Computed values

## monoclinic TaBiBa2O6
MACE-MPA-0+D3(BJ) (machine-learned potential) results
energy of formation: -2.8 eV/atom

## Be6CdHgTe8 [F-43m]
SCAN results
energy of formation: -0.4 eV/atom

## Al2PtEu [R-3m, #166]
MACE-MPA-0 (machine-learned potential) results
energy of formation: -0.8 eV/atom

## Mg3HfTi2Pd6 [Cmmm]
optB86b-vdW results
remark: doubtful: it includes the strain energy of another functional's geometry
energy of formation: -0.6 eV/atom

## C8H6Br4 [P-1, #2]
DFT (LDA) results
remark: doubtful: it includes the strain energy of another functional's geometry
energy of formation: -0.1 eV/atom

## Mg4Pd3In [P4/mmm]
hybrid DFT (HSE06) results
remark: doubtful: it includes the strain energy of another functional's geometry
energy of formation: -0.7 eV/atom

## α-Li3N
hybrid DFT (HSE06) results
energy of formation: -0.4 eV/atom
experiment: formation enthalpy -165 kJ/mol (298 K)

## NiCoFe [Pnma, #62]
DFT-PBEsol results
energy of formation: 0.0 eV/atom